Calculated properties

[r²SCAN+rVV10] SiO2(101) surface (α-cristobalite) bearing 4.9 OH/nm² as single silanols, reaction O-AlEt2* + O3 → O-AlEt(CH2CH2-OOOH)* (oxidant's insertion; following O-H* + AlEt3 → O-AlEt2* + C2H6; the grafted Al is bonded to one O and one OH of the surface), 1.63 nm² cell: C–O distance for the bond formed in the reaction, in the product = 1.49 angstrom, H–O distance for the bond formed in the reaction, in the product = 0.98 angstrom